Simulation summary

| Compound | Space group | Theory | Enthalpy of formation [eV atom⁻¹] |
|---|---|---|---|
| Y2GaN3 | Pnma | r²SCAN | -1.38 |
| RaCu2O3 | I41/amd | r2SCAN+U | -1.45 |